{"compound": "cubic perovskite BaNpO3", "method": "DFT (r2SCAN)", "remark": "the magnetic order is undecided", "net magnetization [T]": 0.00}